DFT results

Crystal & Functional & Size of the barrier's strain [%] \\
\hline
GaInP2/Ga4PAs3 (cation first, ε = +0% in Ga4PAs3) & DFT-PBEsol & 0.946 \\
MgCd3SSe3 on GaIn3As4 at +0% strain, cation first & DFT-PBEsol & 0.0115 \\
InAs on Ga2AsSb at +0.5% strain, cation first & DFT-PBEsol & 2.82 \\
Al3InAsSb3 on AlGa3Sb4 at +0% strain, cation first & DFT-PBEsol & 0.117 \\
Al4AsSb3/GaSb (cation first, ε = +0.9% in GaSb) & DFT-PBEsol & 2.15 \\
In4AsSb3 on AlGaSb2 at −1% strain, anion first & DFT-PBEsol & 5.26 \\
MgCdSe2/In4PAs3 (cation first, ε = +0.5% in In4PAs3) & DFT-PBEsol & 0.922 \\
Al3InAsSb3 on Ga3InSb4 at −2.2% strain, cation first & DFT-PBEsol & 0.875 \\
AlGaP2 with its cation plane in contact with +1.25% strained silicon & DFT-PBEsol & 0.879 \\
Al3InP3As with its cation plane in contact with −1.6% strained germanium & DFT-PBEsol & 0.699 \\
AlSb/Ga3InAs4 (cation first, ε = +0% in Ga3InAs4) & DFT-PBEsol & 6.35 \\
Al3GaAsSb3/In2PAs (cation first, ε = +0.3% in In2PAs) & DFT-PBEsol & 0.452 \\